Calculated properties

[r²SCAN] Mg4Rh3Zn in I4/mmm (remark: metallic, and in good metals electrons carry most of the heat): Pugh's ratio B/G = 1.94, longitudinal wave velocity = 5.34 km/s, vt = 2.95 km/s, Debye sound velocity vD = 3.29 km/s, Debye temperature θD = 396 K, theoretical minimum κL = 1.0 W m⁻¹ K⁻¹
[r2SCAN+rVV10] C6H13Cl3CoN2 in P2_1: Vzz(Co) = -4.32 ×10²¹ V/m², asymmetry parameter η of the Co EFG tensor = 0.35, Co quadrupolar coupling magnitude = 43.8 MHz, highest zero-field quadrupole resonance frequency of the Co nuclei = 9.28 MHz
[r2SCAN+rVV10 shifted to the HSE06 gap] C16H14N2O3 in P-1: energy at which direct absorption first reaches 1 per micrometre = 3.64 eV, computed onset energy in excess of the band gap Eg = 0.00 eV, energy at which direct absorption first reaches 10 per micrometre = 3.83 eV, coefficient of direct absorption for 589 nm light = 0.00 per μm, ideal solar conversion efficiency of a 0.5 micron thick PV cell without phonon-assisted absorption = 0.7 %
[r²SCAN] Na3Cd2PaS6 in C2/m: average partial charge on sodium by Bader partitioning = 0.86 e, average partial charge on cadmium by Bader partitioning = 1.02 e, average partial charge on protactinium by Bader partitioning = 2.39 e, average partial charge on sulfur by Bader partitioning = -1.17 e
[r²SCAN] Ca2Zn12Al5 in R-3m: occupation n_3d per Zn atom = 10, centroid of the occupied Zn 3d PDOS (EF = 0) = -8.07 eV, occupation n_3p per Al atom = 3.1, centroid of the occupied Al 3p PDOS (EF = 0) = -4.38 eV
[r2SCAN+rVV10] Sr2C2At in C2/c: ρλ along the worst axis = 62.0 ×10⁻¹⁶ Ω m²
[r²SCAN] Ti4Ir2Cu3 in P-3m1: average QTAIM atomic volume of Ti = 9.9 Å³, average QTAIM atomic volume of Ir = 24.0 Å³, average QTAIM atomic volume of Cu = 14.1 Å³
[r2SCAN+rVV10] BaSrIr in P2_1/m: d(log moment)/d(log volume) = -0.07, bulk modulus under hydrostatic loading = 21.2 GPa